crystal; method; remark; log10(k1/s⁻¹), forward step, T = 200 °C; log10(k1/s⁻¹), forward step, T = 300 °C; log10(k1/s⁻¹), forward step, T = 400 °C; base-10 logarithm of the per-site reverse rate constant in s⁻¹ at 300 °C and unit coverages
reaction RhO(EtCp)* → RhO* + (EtCp)* on Rh(111); harmonic transition-state theory on optB88-vdW//rev-vdW-DF2; "the same calculation in rev-vdW-DF2 missed its lab check on barriers; DFT didn't follow the whole path"; 3.1; 4.6; 5.8; 7.1